Crystal & Symmetry & Method & DOS at E$_{F}$ [per eV per atom] \\
\hline
Ni$_{3}$Sc$_{2}$Si & No. 194 & r2SCAN & 0.45 \\